The (0001) surface of trigonal tellurium (8.0 Å film) was studied in GGA-PBE, where its surface energy equals 0.5 J/m².